Calculated properties

Compound, System, Theory, Remark, Potential energy (relative to the slab at rest and the projectile far away) [eV]
adsorbate-free W(100), "one impact of a neutral 15 eV He atom, incident along the normal, on a line that passes 1.65 Å from W at the top and 1.80 Å from W at the top, slab at 0 K, at the moment of the greatest force on the projectile", PBEsol on r²SCAN geometries, "not checked against measurements; one trajectory, not a mean", 13.59
bare (100) face of Si with tilted dimers in p(2×2) periodicity, "one impact of a neutral 12 eV He atom, incident along the normal, aimed at a point 0.1 Å from the middle of the widest gap between the top atoms, on a line that passes 2.00 Å from Si 1.4 Å below the top and 0.10 Å from Si 2.7 Å below the top, slab at 0 K, at the moment of the greatest force on the projectile", r²SCAN+rVV10 on r²SCAN geometries, "not checked against measurements; one trajectory, not a mean", 10.63
adsorbate-free Pt(111), "one impact of a neutral 4 eV Xe atom, incidence angle 45° from the surface normal, impact parameters 1.59 and 1.69 Å to two top-layer Pt atoms, slab at 0 K, at peak force on the projectile", PBEsol on r²SCAN geometries, "not checked against measurements; one trajectory, not a mean", 1.07